crystal, case, theory, remark, result
alpha-quartz germania, "S at the O position, charge +1, spin 1/2, about C1 symmetry", r2SCAN on HSE06 geometries, "a lower, rearranged state exists", summed spin population Σρ(Ge) -0.01 electrons; summed spin population Σρ(O) 0.23 electrons; summed spin population Σρ(S) 0.78 electrons
germanium, "S at a substitutional site adjacent to an O interstitial defect, at the measured lattice, charge +1, spin 1/2, about C1 symmetry", r2SCAN on HSE06 geometries, -, summed spin population Σρ(Ge) 0.91 electrons; summed spin population Σρ(O) 0.01 electrons; summed spin population Σρ(S) 0.08 electrons
cubic yttria, "Ge at the Y position adjacent to an O self-interstitial, charge +2, spin 1/2, on the Y site with 6 O at a mean 2.28 Å, about C1 symmetry", DD-PBE0 on HSE06 geometries, -, summed spin population Σρ(Ge) 0.00 electrons; summed spin population Σρ(O) 1.03 electrons; summed spin population Σρ(Y) -0.02 electrons